First-principles data

bare W(110), reaction Hf(NMe2)4 → Hf(NMe2)3* + NMe2* (Hf(NMe2)4 = tetrakis(dimethylamido)hafnium) at a full inhibitor layer of (dimethylamino)dimethyl(3,3,3-trifluoropropyl)silane (bound by SiMe2(C2H4CF3)(NMe2) → SiC6H13NF3* + CH3*; 1.3 per nm²), 1.48 nm² cell by r²SCAN+rVV10 (remark: an unconfirmed saddle; the inhibitors move aside, over an unknown barrier) -> transition-state Hf–N distance (reacting atoms) 3.12 Å, transition-state N–W distance (reacting atoms) 2.09 Å
clean NiAl(110) surface, reaction Hf(NMe2)4 → Hf(NMe2)3* + NMe2* (Hf(NMe2)4 = tetrakis(dimethylamido)hafnium) at a full inhibitor layer of butanethiol (bound by BuSH → C4H9S* + ½ H2; 6.5 per nm²), cell footprint 0.92 nm² by r²SCAN+rVV10 (remark: a surface atom is drawn up, over an unknown barrier; an inhibitor lifts off the surface, over an unknown barrier; an unconfirmed saddle; includes a rearrangement of the surface) -> transition-state Hf–N distance (reacting atoms) 2.82 Å, transition-state N–Ni distance (reacting atoms) 1.80 Å
clean copper (100) surface, reaction [C6H6N]* + Hf(NMe2)4 → NMe2* + [C6H6N]Hf(NMe2)3 (Hf(NMe2)4 = tetrakis(dimethylamido)hafnium) at a full inhibitor layer of aniline (bound by aniline → C6H6N* + ½ H2; 3.9 per nm²), cell footprint 1.01 nm² by r²SCAN+rVV10 (remark: a surface atom is drawn up, over an unknown barrier; an inhibitor lifts off the surface, over an unknown barrier; an unconfirmed saddle) -> TS Hf···N distance, shorter reacting contact 2.26 Å, d_long(Hf-N) of the reacting pairs at the TS 3.26 Å, TS N···Cu distance, shorter reacting contact 1.84 Å, d_long(N-Cu) of the reacting pairs at the TS 1.92 Å
a-Si₃N₄ with 4.3 NH₂/nm² and 4.3 NH/nm², reaction N-H* + HfCl4 → N-HfCl3* + HCl at a full inhibitor layer of phenol (bound by phenol → C6H5O* + H*; 1.7 per nm²), cell footprint 1.16 nm² by r²SCAN+rVV10 (remark: one patch of a glass that a learned potential made; the slab has a lower form) -> transition-state Hf–N distance (reacting atoms) 2.09 Å, TS N···H distance, shorter reacting contact 2.46 Å, d_long(N-H) of the reacting pairs at the TS 2.58 Å, transition-state Hf–Cl distance (reacting atoms) 4.42 Å, transition-state H–Cl distance (reacting atoms) 1.30 Å
bare Si-Co-Si-terminated CoSi₂(111) surface, reaction Hf(NMe2)4 → Hf(NMe2)3* + NMe2* (Hf(NMe2)4 = tetrakis(dimethylamido)hafnium) at a full inhibitor layer of butanethiol (bound by BuSH → C4H9S* + H*; 3.6 per nm²), less one molecule per cell,, cell footprint 1.10 nm² by r²SCAN+rVV10 (remark: an unconfirmed saddle) -> transition-state Hf–N distance (reacting atoms) 3.29 Å, transition-state Hf–Si distance (reacting atoms) 4.26 Å, transition-state N–Si distance (reacting atoms) 1.80 Å
clean ruthenium (0001) surface, reaction Hf(NMe2)4 → Hf(NMe2)3* + NMe2* (Hf(NMe2)4 = tetrakis(dimethylamido)hafnium) at a full inhibitor layer of 1,2-ethanedithiol (bound by ethanedithiol → C2H5S2* + ½ H2; 3.2 per nm²), less one molecule per cell,, cell footprint 1.57 nm² by r²SCAN+rVV10 (remark: an unconfirmed saddle; the inhibitors move aside, over an unknown barrier) -> transition-state Hf–N distance (reacting atoms) 3.07 Å, transition-state Hf–Ru distance (reacting atoms) 4.20 Å, transition-state N–Ru distance (reacting atoms) 2.21 Å